According to LDA, alpha-MnTe (P6₃/mmc, hexagonal) (under biaxial strain of -2% in the (0001) plane) has a mean Fermi velocity ⟨vF⟩ of 3.533 10⁵ m/s, a largest atomic spin magnetic moment of 4.108 μB, a strain energy per atom of 4.851 meV atom⁻¹ and an average in-plane normal stress (+ tensile, − compressive) of -1.869 GPa. Measurements on unstrained MnTe (NiAs type, P63/mmc) find an ordered moment of 5 μB (for Mn).

At the r2SCAN level, NiCu2Zn (P4/mmm) (+3% uniaxial strain along [001], other dimensions held) (remark: doubtful) shows a mean Fermi velocity ⟨vF⟩ of 6.186 10⁵ m/s.

According to LDA, B2 CoAl (Pm-3m) (remark: doubtful) has a mean Fermi velocity ⟨vF⟩ of 3.070 10⁵ m/s.

According to SCAN, tetragonal TiTaAl₂ (P4/mmm, tetragonal) (remark: doubtful) has a mean Fermi velocity ⟨vF⟩ of 4.146 10⁵ m/s.

According to r2SCAN, rhombohedral InBSb₂ (R3m, rhombohedral) (external pressure of 1.5 GPa) (remark: doubtful) has a mean Fermi velocity ⟨vF⟩ of 4.367 10⁵ m/s.

According to rSCAN, Ga2Ir (P4/mmm) (remark: doubtful) has a mean Fermi velocity ⟨vF⟩ of 7.771 10⁵ m/s.

According to LDA, TiCo (Pm-3m) (-1.5% biaxial strain in the (001) plane) (remark: not the ground state) has a mean Fermi velocity ⟨vF⟩ of 3.190 10⁵ m/s, a largest atomic spin magnetic moment of 0.000 μB, a strain energy per atom of 2.502 meV atom⁻¹ and an average in-plane normal stress (+ tensile, − compressive) of -1.818 GPa.

According to r²SCAN+rVV10, B2 CoFe (Pm3̄m, cubic) (remark: doubtful) has a mean Fermi velocity ⟨vF⟩ of 5.711 10⁵ m/s.

According to revTPSS, L12 Ni₃Mn (Pm3̄m, cubic) (remark: doubtful) has a mean Fermi velocity ⟨vF⟩ of 2.754 10⁵ m/s.

According to optB88-vdW, hexagonal ZrN (P6₃/mmc, hexagonal) (remark: doubtful) has a mean Fermi velocity ⟨vF⟩ of 4.598 10⁵ m/s.

At the LDA level, tetragonal TiCu (P4/mmm, tetragonal) shows a mean Fermi velocity ⟨vF⟩ of 2.056 10⁵ m/s and a largest atomic spin magnetic moment of 0.245 μB.

At the PBEsol level, tetragonal TlAuBi₂ (P4/mmm, tetragonal) (remark: doubtful) shows a mean Fermi velocity ⟨vF⟩ of 7.518 10⁵ m/s.

According to LAK, trigonal Ag₂CoAl (P3m1, trigonal) (external pressure of 2.5 GPa) (remark: doubtful) has a mean Fermi velocity ⟨vF⟩ of 5.949 10⁵ m/s.

According to WC, tetragonal LiAg₂Tl (I4/mmm, tetragonal) (remark: doubtful) has a mean Fermi velocity ⟨vF⟩ of 10.65 10⁵ m/s.

According to r2SCAN, tetragonal SnSb (P4/mmm, tetragonal) (remark: doubtful) has a mean Fermi velocity ⟨vF⟩ of 11.99 10⁵ m/s.

At the PBE level, orthorhombic TiNb (Pmmn, orthorhombic) (remark: doubtful) shows a mean Fermi velocity ⟨vF⟩ of 2.783 10⁵ m/s.

According to r2SCAN, cubic Li₃Ge (Fm3̄m, cubic) has a mean Fermi velocity ⟨vF⟩ of 7.782 10⁵ m/s.

At the PBEsol level, tetragonal InAl₂ (I4/mmm, tetragonal) (remark: doubtful) shows a mean Fermi velocity ⟨vF⟩ of 11.46 10⁵ m/s.

At the LDA level, hexagonal AgNiAl₂ (P6̄m2, hexagonal) shows a mean Fermi velocity ⟨vF⟩ of 7.273 10⁵ m/s.

According to PBE, L12 Ag₃Mg (Pm3̄m, cubic) has a mean Fermi velocity ⟨vF⟩ of 12.02 10⁵ m/s, a VRH shear modulus G of 27.40 GPa, an E_Hill of 73.58 GPa, an elastic stiffness constant C11 of 96.92 GPa, an elastic stiffness constant C12 of 68.57 GPa and an elastic stiffness constant C44 of 42.50 GPa.

According to PBEsol, tetragonal In₂AsN (P4̄m2, tetragonal) has a mean Fermi velocity ⟨vF⟩ of 2.922 10⁵ m/s.

At the r²SCAN+rVV10 level, hexagonal ZrCrN₂ (P6̄m2, hexagonal) (remark: doubtful) shows a mean Fermi velocity ⟨vF⟩ of 2.738 10⁵ m/s.

At the r2SCAN level, CuIn (P-3m1) (on the lattice of AuIn) (remark: doubtful) shows a mean Fermi velocity ⟨vF⟩ of 8.957 10⁵ m/s.

At the rev-vdW-DF2 level, orthorhombic Sn₂AsBr (Amm2, orthorhombic) (uniaxial strain ε = -1.5% along [100]) shows a mean Fermi velocity ⟨vF⟩ of 4.446 10⁵ m/s, a strain energy per atom of 0.883 meV atom⁻¹ and a uniaxial stress (tension positive) of -0.542 GPa.

At the LDA level, trigonal PtTe₂ (P3̄m1, trigonal) (remark: doubtful) shows a mean Fermi velocity ⟨vF⟩ of 5.599 10⁵ m/s.

According to PBEsol+D3(BJ), hexagonal NaSb (P6₃/mmc, hexagonal) (NiAs-type before relaxation) (remark: doubtful) has a mean Fermi velocity ⟨vF⟩ of 3.347 10⁵ m/s.

According to LDA, trigonal TiS₂ (P3̄m1, trigonal) (under biaxial strain of +3% in the (0001) plane) has a mean Fermi velocity ⟨vF⟩ of 2.860 10⁵ m/s, a strain energy per atom of 17.82 meV atom⁻¹ and an average in-plane normal stress (+ tensile, − compressive) of 5.285 GPa.

According to PBEsol, hexagonal HfZrN₂ (P6̄m2, hexagonal) (under biaxial strain of -1% in the (0001) plane) (remark: doubtful) has a mean Fermi velocity ⟨vF⟩ of 4.859 10⁵ m/s.

At the r2SCAN level, CuAu-type LiBi (external pressure of 2 GPa) shows a mean Fermi velocity ⟨vF⟩ of 14.75 10⁵ m/s.

At the vdW-DF2 level, Li2TlAl (Fm-3m) (remark: doubtful) shows a mean Fermi velocity ⟨vF⟩ of 12.18 10⁵ m/s.

According to PBEsol, ZrRuN2 (P-6m2) (on the lattice of ZrTiN2) (remark: doubtful) has a mean Fermi velocity ⟨vF⟩ of 2.478 10⁵ m/s.

According to PBEsol+D3(BJ), monoclinic AuGaSSe (Cm, monoclinic) has a mean Fermi velocity ⟨vF⟩ of 2.670 10⁵ m/s.